| formula | space group | system | theory | result |
|---|---|---|---|---|
| LiTi$_7$Al$_{24}$ | P4/mmm, #123 | isolated Li impurity | DFT (r2SCAN) | dopant solution energy -0.07 eV; dissolution energy per dopant atom at saturation 0.44 eV; volume change per dopant atom 1.5 Å³ |
| D03-ordered Fe$_3$Co | - | isolated Nb impurity | DFT (r2SCAN) | ΔH$_{sol}$(Nb) 0.53 eV; heat of solution of niobium at its solubility limit 0.57 eV; misfit volume of Nb 6.5 Å³ |
| SrNi$_2$Ge$_2$ | I4/mmm, #139 | (103) surface | the study of adsorption in BEEF-vdW (on RPBE's structures) | BEEF-vdW ensemble uncertainty in the H adsorption energy 0.10 eV; BEEF-vdW ensemble uncertainty in the S adsorption energy 0.15 eV; σ$_{BEEF}$-vdW(ΔE$_{ads}$(H) − ΔE$_{ads}$(S)) 0.14 eV |
| Hf2ReB2 | P4/mbm | (301) surface | DFT (r2SCAN) | surface energy per unit area 3.36 J/m^2 |
| Rb$_4$MgF$_6$ | R$\bar{3}$c, #167 | (11$\bar{2}$0) surface | r2SCAN+rVV10 | VBM depth below vacuum 6.17 eV |
| Li$_2$Ni$_3$Sb$_2$ | R3m, #160 | - | DFT (r2SCAN) | heat of formation -0.35 eV atom⁻¹ |
| LiGdO$_2$ | Pnma, #62 | - | hybrid DFT (HSE06) | calculated E$_g$^dir 5.98 eV |
| CuNiCr$_2$O$_8$ | P$\bar{1}$, #2 | - | r2SCAN+U+rVV10 | G-modulus 47 GPa; Young's modulus E 117 GPa |
| Ti(SO3)2 | Pa-3 | no spin | hybrid DFT (HSE06) | V/N 13.8 Å^3/atom |
| Pt4Zn3Ga | I4/mmm | (114) surface | RPBE | DFT (RPBE) adsorption energy for H* -0.21 eV; DFT (RPBE) adsorption energy for S* -0.917 eV; RPBE adsorption energy of H relative to that of S 0.71 eV |
| Sc$_9$Mg$_3$O$_2$ | P$\bar{3}$m1, #164 | - | DFT (r2SCAN) | heat of formation -0.92 eV atom⁻¹ |
| PdSnS | P2$_1$3, #198 | - | DFT (r2SCAN) | heat of formation -0.54 eV atom⁻¹ |
| K$_2$Pt(CN)$_6$ | P$\bar{3}$1m, #162 | (10$\bar{1}$0) surface | r2SCAN+rVV10 | VBM depth below vacuum 8.08 eV |
| AgCuSe2 | P21/c | - | r2SCANh | magnetization M 0.00 μB per atom |
| ScZr$_3$N$_4$ | Pm$\bar{3}$m, #221 | Fe in an interstitial position | DFT (r2SCAN) | V(host + one Fe atom) − V(host) 14.5 Å³; change in total magnetization of the cell upon insertion of one Fe atom 0.00 μ_B |
| LiUO$_3$ | R3c, #161 | - | DFT (r2SCAN) | bulk modulus B 93 GPa |